DFT results

When an iron substitutional on yttrium (Fe_Y) in cubic yttrium oxide (charge +2, spin 3/2, on the Y site with 6 O at a mean 2.28 Å, about S6 symmetry, nucleus: Y with 6 O at 2.21 to 2.42 Å, 3.47 Å from the atom with the most spin, mean of 6 alike) is calculated with r²SCAN on HSE06 geometries (remark: hardly checked against measurements for such a metal; the isotropic part lacks core polarization), the isotropic part of the ⁸⁹Y hyperfine tensor is -2.51 MHz and the ⁸⁹Y dipolar hyperfine coupling constant T (A∥ = A_iso + 2T) is -0.42 MHz.
We ran DD-PBE0 on HSE06 geometries on a strontium substitutional on hafnium paired with an yttrium substitutional on hafnium (Sr_Hf–Y_Hf) in ferroelectric orthorhombic hafnium oxide (charge 0, spin 1/2, about C1 symmetry, nucleus: Y with 8 O at 2.10 to 2.53 Å, part of the defect, 4.34 Å from the atom with the most spin) (remark: a lower, rearranged state exists; the electron may be partly the host's own; the isotropic part lacks core polarization) and found that its isotropic part of the ⁸⁹Y hyperfine tensor is -0.34 MHz and its ⁸⁹Y dipolar hyperfine coupling constant T (A∥ = A_iso + 2T) is -0.34 MHz.